Formula, Space group, System, Functional, Remark, Result, expt.
KTlH2F4, I422, -, r2SCAN, -, static dielectric constant 13, -
Ga₂Te₃ (gallium sesquitelluride), C2/m, -, rVV10, -, formation energy -0.2 eV per atom, "Ga2Te3 (α, F-43m): formation enthalpy -239 kJ/mol"
Sc₄N₂SbTe, P-6m2, -, SevenNet-0 (machine-learned potential), without LO-TO splitting, highest zone-center phonon 415 cm⁻¹, -
Cu4Si, Im-3m, -, HSE06, -, lowest optical phonon at the zone centre (negative if imaginary) -73.64 cm⁻¹, -
VRhZn, P4/nmm, -, r2SCAN+D3(BJ)-ATM, -, volume 13 Å³ per atom, -
MgY4Se7, Cm, +2% uniaxial strain along [010], PBEsol, -, longest distance from Mg to its first shell of neighbours 2.772 Å; mean transverse strain -0.526 %, -
Al₂CO (aluminium monoxycarbide), P-4m2, (001) in-plane biaxial strain of -2%, r2SCAN, -, strain normal to the (001) plane 2.761 %, -
half-Heusler ZrRhSb, -, +1.5% biaxial (110) strain at constant perpendicular cell length, PBEsol, -, "energy relative to the unstrained cell 9.091 meV/atom; mean in-plane stress, positive in tension 4.855 GPa", -